Calculated properties

At the r2SCAN+U level, AlNaO4V (#36) shows a D_calc of 4.14 g/cm³. According to DFT (r2SCAN), SrNiSn2Sb (I4mm) has a D_calc of 6.75 g/cm³, a cohesive energy E_c of 3.58 eV per atom and a total density of states (TDOS) at E_F of 0.20 per eV per atom. At the DFT (r2SCAN) level, MgNiP (F-43m) shows a D_calc of 4.40 g/cm³, an energy relative to the most stable decomposition products of 189 meV per atom, a cohesive energy E_c of 3.73 eV per atom and a total density of states (TDOS) at E_F of 0.52 per eV per atom. At the r2SCAN+U level, LiCuNiF6 (R3) shows a D_calc of 4.17 g/cm³.